triclinic Cu₈GaAl₂ (space group P1̄)
functional: PET-MAD-S 1.6 (machine-learned potential)
incompressibility: 127 GPa

tetragonal Rh₃CoGa₄ (space group P4/mmm)
functional: DFT-PBEsol
incompressibility: 206 GPa